First-principles data

r2SCAN+rVV10 predicts that the etch step (*O)2SnF2 + H2O(g) → (*O)SnF2(OH) + *OH (H2O breaking the Sn-O back bond; once the site has reacted with 1 HF; Sn in place of the reacting Si atom; the site also has a dative bond to *OH) on α-cristobalite SiO2(101) with 4.9 single silanols per nm² (1.63 nm² cell) has a length of the new Sn-O bond in the product of 1.96 Å and a length of the new O-H bond in the product of 0.98 Å.